{"compound": "W2Mo2Se5Te3", "space_group": "P3m1", "system": "shear strain of +3.6% between the [11-20] and [1-100] directions", "method": "PBE+D3(BJ)", "mean distance to the nearest neighbour [Å]": 2.571, "shortest distance from Se to its first shell of neighbours [Å]": 2.522, "longest distance from Se to its first shell of neighbours [Å]": 2.565}
{"compound": "K2S", "space_group": "Pnma", "system": "at the lattice parameters of Rb2S", "method": "PBEsol", "mean distance to the nearest neighbour [Å]": 3.222, "mean distance from the K site to its first shell of neighbours [Å]": 3.255}
{"compound": "Ga3Al2As2Sb3", "space_group": "Imm2", "system": "shear strain of +5.4% between the [001] and [010] directions", "method": "PBEsol", "mean distance to the nearest neighbour [Å]": 2.517, "shortest distance from As to its first shell of neighbours [Å]": 2.441, "longest distance from As to its first shell of neighbours [Å]": 2.516}
{"compound": "Zn2HgS2Te", "space_group": "P3m1", "system": "at the lattice parameters of Cd2HgS2Te", "method": "PBEsol", "mean distance to the nearest neighbour [Å]": 2.541, "mean distance from the Zn site to its 4 nearest neighbours [Å]": 2.567}
{"compound": "TaW3S7Se", "space_group": "P3m1", "system": "shear strain of +3% between the [1-100] and [0001] directions", "method": "PBE+D3(BJ)", "mean distance to the nearest neighbour [Å]": 2.432, "shortest distance from Ta to its first shell of neighbours [Å]": 2.445, "longest distance from Ta to its first shell of neighbours [Å]": 2.449}
{"compound": "TaNbS2Se2", "space_group": "P-6m2", "system": "at the lattice parameters of TaReS2Se2", "method": "PBE+D3(BJ)", "mean distance to the nearest neighbour [Å]": 2.522, "mean distance from the Nb site to its 6 nearest neighbours [Å]": 2.468}
{"compound": "NbMoS4", "system": "two-dimensional (2D) nanosheet, biaxially strained in plane by -2%", "method": "PBE", "mean distance to the nearest neighbour [Å]": 2.420, "height between the outermost atoms [Å]": 3.171, "shortest distance from Nb to its first shell of neighbours [Å]": 2.442, "longest distance from Nb to its first shell of neighbours [Å]": 2.461}
{"compound": "Au2Cu2In3Sn", "space_group": "Pmm2", "system": "+1% biaxial strain in the (001) plane, other dimensions held", "method": "PBE", "mean distance to the nearest neighbour [Å]": 2.755, "shortest distance from Cu to its first shell of neighbours [Å]": 2.583, "longest distance from Cu to its first shell of neighbours [Å]": 2.916}
{"compound": "α-Ge3N4", "system": "(0001) plane strained biaxially by -2.4%, remaining dimensions unchanged", "method": "PBE", "mean distance to the nearest neighbour [Å]": 1.825, "shortest distance from N to its first shell of neighbours [Å]": 1.818, "longest distance from N to its first shell of neighbours [Å]": 1.844}
{"compound": "CaNi2P2", "space_group": "I4/mmm", "system": "at the lattice parameters of LaNi2P2", "method": "PBEsol", "mean distance to the nearest neighbour [Å]": 2.447, "mean distance from the Ca site to its 16 nearest neighbours [Å]": 3.073}
{"compound": "Y2GeO5", "space_group": "C2/c", "system": "(100) plane strained biaxially by +2.4%, remaining dimensions unchanged", "method": "PBEsol", "mean distance to the nearest neighbour [Å]": 1.934, "shortest distance from Y to its first shell of neighbours [Å]": 2.213, "longest distance from Y to its first shell of neighbours [Å]": 2.786}
{"compound": "VMo2CrN4", "space_group": "P-6m2", "system": "shear strain of +3.6% between the [11-20] and [0001] directions", "method": "PBEsol", "mean distance to the nearest neighbour [Å]": 2.028, "shortest distance from Cr to its first shell of neighbours [Å]": 1.976, "longest distance from Cr to its first shell of neighbours [Å]": 2.060}
{"compound": "LaAlO3", "space_group": "Imma", "system": "at the lattice parameters of LaCoO3", "method": "PBEsol", "mean distance to the nearest neighbour [Å]": 2.017, "mean distance from the Al site to its 6 nearest neighbours [Å]": 1.907}
{"compound": "Na2MnCoAs2", "space_group": "P-4m2", "system": "(110) plane strained biaxially by +1.6%, remaining dimensions unchanged", "method": "PBEsol", "remark": "doubtful", "mean distance to the nearest neighbour [Å]": 2.576, "shortest distance from Mn to its first shell of neighbours [Å]": 2.382, "longest distance from Mn to its first shell of neighbours [Å]": 2.382}
{"compound": "In2GaP3", "space_group": "P3m1", "system": "(0001) plane strained biaxially by +1.5%, remaining dimensions unchanged", "method": "PBEsol", "mean distance to the nearest neighbour [Å]": 2.469, "shortest distance from P to its first shell of neighbours [Å]": 2.364, "longest distance from P to its first shell of neighbours [Å]": 2.562}
{"compound": "ordered Sn0.5Si0.5O2", "space_group": "P-42_1m", "system": "(001) plane strained biaxially by +1.5%, remaining dimensions unchanged", "method": "PBE", "mean distance to the nearest neighbour [Å]": 1.852, "shortest distance from Si to its first shell of neighbours [Å]": 1.808, "longest distance from Si to its first shell of neighbours [Å]": 1.953}
{"compound": "PbGeCSe", "space_group": "P3m1", "system": "at the lattice parameters of PbSnCSe", "method": "rev-vdW-DF2", "mean distance to the nearest neighbour [Å]": 2.473, "mean distance from the Ge site to its 3 nearest neighbours [Å]": 2.156}
{"compound": "SiO2", "space_group": "P4_2/mnm", "system": "at the lattice parameters of GeO2", "method": "PBE", "mean distance to the nearest neighbour [Å]": 1.871, "mean distance from the Si site to its 6 nearest neighbours [Å]": 1.910}
{"compound": "LiAsF6", "space_group": "R-3", "system": "uniaxial ε_[11-20] = -3%, ε_⊥ = 0", "method": "PBEsol", "mean distance to the nearest neighbour [Å]": 1.799, "shortest distance from As to its first shell of neighbours [Å]": 1.769, "longest distance from As to its first shell of neighbours [Å]": 1.771}
{"compound": "Mg3SbBi", "space_group": "P3m1", "system": "+1.6% biaxial strain in the (0001) plane, other dimensions held", "method": "PBEsol", "mean distance to the nearest neighbour [Å]": 2.946, "shortest distance from Bi to its first shell of neighbours [Å]": 2.917, "longest distance from Bi to its first shell of neighbours [Å]": 3.158}
{"compound": "MnSe", "space_group": "Fm-3m", "system": "at the lattice parameters of MnS", "method": "PBE", "mean distance to the nearest neighbour [Å]": 2.554, "mean distance from the Se site to its 6 nearest neighbours [Å]": 2.554}
{"compound": "RuCo3Si4", "space_group": "R3", "system": "+4.5% shear strain between [0001] and [1-100]", "method": "PBEsol", "mean distance to the nearest neighbour [Å]": 2.299, "shortest distance from Si to its first shell of neighbours [Å]": 2.268, "longest distance from Si to its first shell of neighbours [Å]": 2.936}
{"compound": "ordered Sc0.5Al0.5N", "space_group": "R3m", "system": "at the lattice parameters of GaAlN2", "method": "PBEsol", "mean distance to the nearest neighbour [Å]": 1.870, "mean distance from the Sc site to its 4 nearest neighbours [Å]": 1.977}
{"compound": "CdInAlO4", "space_group": "R3m", "system": "uniaxial ε_[0001] = +2%, ε_⊥ = 0", "method": "PBE", "mean distance to the nearest neighbour [Å]": 2.039, "shortest distance from Al to its first shell of neighbours [Å]": 1.882, "longest distance from Al to its first shell of neighbours [Å]": 1.941}